First-principles data

- Ba2 La1 Nb1 O6 (I4/m), +0.8% uniaxial strain along [100]: DFT-HSE06 min. optical phonon freq. at Γ (imag. as negative) -61.79 cm^-1
- Cu2 S3 Te1 V1 (Cm), -0.75% biaxial strain in the (001) plane: HISS+SOC density of states N(E) averaged over approximately EF ± 0.2 eV 0.411 states/eV per atom
- Ru2Ga3 (I4/mmm): r²SCAN+D3(BJ)-ATM+SOC atomic volume 13.7 A^3/atom
- ZnTlAlSeS2Te (P1): DFT-PBEsol (remark: doubtful) static dielectric constant 15.0